Computed values

Formula & Space group & System & Theory & Remark & Result \\
\hline
WSi2 & I4/mmm & freestanding 0.68-nm-thick (110)-oriented thin film, 3-layer slab at 300 K, current in the [1-1-1] direction & r2SCAN & not checked against measurements & ballistic electrical conductance per unit width with a rigid -0.2 eV shift of the Fermi level 9.18 G₀/nm; ballistic electrical conductance per unit width with a rigid -0.1 eV shift of the Fermi level 8.56 G₀/nm; ballistic electrical conductance per unit width with a rigid +0.1 eV shift of the Fermi level 4.86 G₀/nm; ballistic electrical conductance per unit width with a rigid +0.2 eV shift of the Fermi level 3.62 G₀/nm \\
amorphous InGaZnO4 of low density (5.24 g/cm³) & - & Ga atom (bonded to 4 O; 3.78 Å from the defect) at an O vacancy holding one H (charge -1; as H on metal; the missing O was bonded to 1 In, 2 Ga and 1 Zn; nearest metals Zn at 1.6 Å, In at 2.0 Å, Ga at 2.3 Å, In at 3.2 Å and Ga at 3.4 Å) & LAK on r2SCAN geometries & such values missed their lab check; a learned potential made the glass; it may ionize in a larger cell; metals trap two of the electrons, and in HSE06 such forms are almost never as stable as charge +1 & ⁷¹Ga C_Q 13.7 MHz \\
H-covered Ge(111) & - & reaction H(g) + H* → H2(g) (abstraction by a radical) at a surface Ge atom, 1.25 nm² cell & rev-vdW-DF2//r2SCAN+rVV10 & not checked against measurements & ΔE_rxn from the separated reactants to the separated products -1.70 eV; ΔE_rxn from the separated reactants to the adsorbed products, prior to desorption -1.73 eV; desorption energy of the gas-phase product 0.03 eV \\
In2O3 (amorphous) & - & O atom (bonded to 4 In at 2.17 to 2.49 Å), no defects, quench #2 & r2SCAN & such values missed their lab check; a learned potential made the glass & ¹⁷O quadrupole coupling C_Q (eQV_zz/h) 1.51 MHz; EFG asymmetry parameter η 0.54 \\
gas-phase dissociative electron attachment e⁻ + Hf(MeCp)Me(OMe) → HfMe(OMe)⁻ + MeCp & - & - & r2SCAN-D4//ωB97X-D3(BJ) & not checked against measurements & 0 K thermochemical limit for the reaction 4.06 eV \\
the reaction CHC(CH)NCH* → CHCCH* + HCN* on Si-terminated CoSi2(111) & - & - & harmonic transition-state theory on rev-vdW-DF2 & this method missed its lab check on barriers & log10(k_f/s⁻¹) at 200 °C 4.2; log10(k_f/s⁻¹) at 300 °C 5.8; log10(k_f/s⁻¹) at 400 °C 6.9; log10 k_b (s⁻¹ per site, unit coverages) at 300 °C 6.3 \\
beta-Si3N4 & P63/m & K-on-Si substitution & DD-RSH-CAM & a further charge may be stable & most positive stable charge -1 e; lowest stable defect charge state -3 e \\
bare Mo(110) & - & reaction [C5H7O2]* + Mo(PhEt)2 → [C5H7O2]Mo(PhEt)* + PhEt (Mo(PhEt)2 = bis(ethylbenzene)molybdenum) at a full inhibitor layer of acetylacetone (enol) (bound by Hacac → C5H7O2* + ½ H2; 3.3 per nm²), less one molecule per cell,, 1.54 nm² cell, gas at 10 Pa & transition-state theory on r2SCAN+rVV10 & not checked against measurements; an upper limit; from a constrained structure, not a true saddle; with estimated vibrations & log10(A / s⁻¹) for the reaction from the adsorbed state at 250 °C 12.5; log10(k/s⁻¹) from the adsorbed state at 250 °C -5.0 \\
gaseous PdF3⁻ & - & singlet, anion of: palladium trifluoride & B2GP-PLYP-D3(BJ)//ωB97X-D3(BJ) & - & ΔE_elec(triplet − singlet) 0.30 eV \\
amorphous SiO2 with 4.1 OH per nm², carrying the product of O-H* + Ru(dmpd)2 → O-Ru(dmpd)* + Hdmpd & - & reaction Ru(dmpd)* + H2 → RuH(dmpd)* + H* (with that H on an atom that held the fragment), supercell area of 1.45 nm² & ωB97M-V//r2SCAN+rVV10 & not checked against measurements; one patch of a glass that a learned potential made; the precursor's own reaction is doubtful; the slab has a lower form & E_a from the adsorbed state 0.74 eV; E_TS relative to the separated reactants 0.13 eV; reaction energy before product desorption, relative to the separated reactants -0.25 eV \\
clean Ta(110) & - & ordered monolayer of the phosphonic acid C10H6F17O3P (R-PO(OH)2 → RPO3H* + ½ H2, R = 1H,1H,2H,2H-perfluorodecyl), 2.61 molecules/nm², 1 per cell & rev-vdW-DF2 & not checked against measurements & reaction energy per molecule relative to the uncoated surface and gas-phase molecules (negative = favorable) -3.64 eV; area-normalized reaction energy with respect to the uncoated substrate and the vapor (negative values favorable) -9.5 eV/nm²; φ (uncoated substrate) 5.06 eV \\
amorphous In-Ga-Zn oxide (In:Ga:Zn = 2:1:1) & - & Zn atom (bonded to 4 O at 1.89 to 2.07 Å) (the lower in coupling of 2 such), defect-free, quenched sample 7 & r2SCAN with semicore states & such values missed their lab check; a learned potential made the glass & ⁶⁷Zn quadrupole coupling constant (C_Q) 24.1 MHz \\
the gas-phase dissociative ionization e⁻ + ZnH(NEtMe) → ZnH⁺ + NEtMe + 2 e⁻ & - & - & r2SCAN-D4//ωB97X-D3(BJ) & not checked against measurements & 0 K thermochemical limit for the reaction 10.91 eV \\
hydroxylated α-Al2O3(0001) (15.3 bridging OH/nm²) & - & ordered monolayer of the aminosilane C10H17NSi (O-H* + R-SiMe2(NMe2) → O-SiMe2R* + HNMe2, R = phenyl), 3.41 molecules/nm², 2 per cell & BEEF-vdW on rev-vdW-DF2 geometries & this kind of calculation missed its lab check; such changes were mostly too negative; includes a rearrangement of the surface & Φ_coated − Φ_uncoated (step in E_vac at zero band bending) 1.09 eV \\
substrate-free 1L-SnO with one adsorbed F atom & - & - & HSE06 & such values missed their lab check & (+/−) thermodynamic transition level above the valence band edge 1.56 eV; (+/−) thermodynamic transition level below the conduction band edge 2.43 eV; ε(+1/-1) − E_vac -4.54 eV \\
the aqueous cleavage of the Si-O bond of Si(OH)F2-OSiH3 (a cluster model of SiO2) by HF with acetic acid & - & 3 further explicit waters, etchant at 1 mol/L, its parts already together, associative path & B3LYP-D4/C-PCM & this method missed its lab check & increase in Gibbs energy at 25 °C across the pair of points setting the barrier in ωB97M-V 33.5 kJ mol⁻¹ \\